Calculated properties

Q: What does DD-r2SCAN give for Fe_Zn in ZnSe (in its lowest form at each charge) (remark: not checked against measurements)?
A: The isotropic elastic dipole in charge state 0 (positive for lattice expansion) is 0.9 eV.